compound  space group  system  method  remark  result
rhombohedral NiCo3Si8  R-3m  at 20 GPa  MS2  -  D(E) averaged from about 0.4 eV below to about 0.4 eV above EF 0.233 states/eV per atom
hexagonal WTaB4  P-6m2  -  WC  -  D(E) averaged from about 0.4 eV below to about 0.4 eV above EF 0.229 states/eV per atom
monoclinic Si11C  Pm  -  r2SCAN meta-GGA  -  D(E) averaged from about 0.4 eV below to about 0.4 eV above EF 0.044 states/eV per atom
orthorhombic W2VNbGe4Si4  Pmmm  -  DFT (PBE)  -  D(E) averaged from about 0.4 eV below to about 0.4 eV above EF 0.320 states/eV per atom
LiPdGaCl6  P-31c  -  DFT-LDA  doubtful: a missing or small moment may come from starting with too little spin, or none  D(E) averaged from about 0.4 eV below to about 0.4 eV above EF 0.497 states/eV per atom
Ti2CdSi  I4/mmm  -  PBE+rVV10L  -  D(E) averaged from about 0.4 eV below to about 0.4 eV above EF 0.764 states/eV per atom
hexagonal Sn3CuHf5  P63/mcm  at 2 GPa  r2SCAN meta-GGA  -  D(E) averaged from about 0.4 eV below to about 0.4 eV above EF 0.664 states/eV per atom
delta-molybdenum mononitride  P63mc  -1.5% biaxial strain in the (0001) plane  DFT (PBE)  -  D(E) averaged from about 0.4 eV below to about 0.4 eV above EF 0.423 states/eV per atom; strain-induced change in total energy 9.314 meV atom⁻¹; average of the two in-plane principal stresses (tension taken as positive) -9.489 GPa
cubic zirconium monosilicide (ZrSi)  Pm-3m  -  PW91  -  D(E) averaged from about 0.4 eV below to about 0.4 eV above EF 1.267 states/eV per atom; relative energy E_rel (reference: Cmmm structure) 215.7 meV atom⁻¹
monoclinic ordered NbSe0.25Te1.75  Pm  -  r2SCAN meta-GGA  doubtful  D(E) averaged from about 0.4 eV below to about 0.4 eV above EF 0.682 states/eV per atom
rhombohedral Co9LaMg2  R-3m  -  DFT (PBE)  -  D(E) averaged from about 0.4 eV below to about 0.4 eV above EF 1.215 states/eV per atom
Ta2Mo2Ge3Si5  Amm2  on the lattice of V2Mo2Ge3Si5  RPBE  -  D(E) averaged from about 0.4 eV below to about 0.4 eV above EF 0.268 states/eV per atom
tetragonal Mn2HfSr3O9  P4mm  -  r2SCAN meta-GGA  -  D(E) averaged from about 0.4 eV below to about 0.4 eV above EF 0.282 states/eV per atom; largest atomic spin magnetic moment 2.781 μB
trigonal ordered W0.5Mo0.5Al5  P312  +2% uniaxial strain along [11-20]  LAK  -  D(E) averaged from about 0.4 eV below to about 0.4 eV above EF 0.177 states/eV per atom
NbMo3S8  Pmm2  +1.5% uniaxial strain along [001]  GFN1-xTB (tight binding)  doubtful: it relaxed to a cell whose proportions differ from the given one's by over 8%  D(E) averaged from about 0.4 eV below to about 0.4 eV above EF 0.313 states/eV per atom; strain-induced change in total energy 1.611 meV atom⁻¹; uniaxial stress σ (positive in tension) 1.866 GPa
orthorhombic ReMoS2Te2  Imm2  +2% biaxial strain in the (001) plane  DFT (PBEsol)  -  D(E) averaged from about 0.4 eV below to about 0.4 eV above EF 0.400 states/eV per atom; strain-induced change in total energy 3.439 meV atom⁻¹; average of the two in-plane principal stresses (tension taken as positive) 1.105 GPa
W2MoReS8  Pm  -  PBE+D3(BJ)  -  D(E) averaged from about 0.4 eV below to about 0.4 eV above EF 0.319 states/eV per atom
monoclinic Ir2NbHfO8  C2/m  +1% uniaxial strain along [001]  DFT (PBE)  -  D(E) averaged from about 0.4 eV below to about 0.4 eV above EF 0.308 states/eV per atom; strain-induced change in total energy 0.318 meV atom⁻¹; uniaxial stress σ (positive in tension) 0.955 GPa
monoclinic ReW3V4Zr4  C2/m  +2% uniaxial strain along [100], other dimensions held  DFT (PBE)  doubtful  D(E) averaged from about 0.4 eV below to about 0.4 eV above EF 0.987 states/eV per atom
hexagonal ordered Sn1.5Ge0.5C  P63mc  -  DFT-LDA  -  D(E) averaged from about 0.4 eV below to about 0.4 eV above EF 0.216 states/eV per atom
orthorhombic Nb2TaN3  Cmcm  Cmcm order with 33% unlike pairs  LAK  -  D(E) averaged from about 0.4 eV below to about 0.4 eV above EF 0.154 states/eV per atom
orthorhombic Pt2Ge  Pnma  on the lattice of Co2Ge  LDA (VWN)  -  D(E) averaged from about 0.4 eV below to about 0.4 eV above EF 0.311 states/eV per atom
tetragonal Ta3HfO8  P4/mmm  -  rSCAN  doubtful  D(E) averaged from about 0.4 eV below to about 0.4 eV above EF 0.748 states/eV per atom
orthorhombic sodium thallide (NaTl)  Cmmm  -  DFT (PBE)  -  D(E) averaged from about 0.4 eV below to about 0.4 eV above EF 0.504 states/eV per atom; relative energy vs. Fd-3m ordering 20.88 meV atom⁻¹